Calculated properties

Ag2Zn2AlGaSe6 in P1 by HISS => effective mass of electrons 0.16 m_0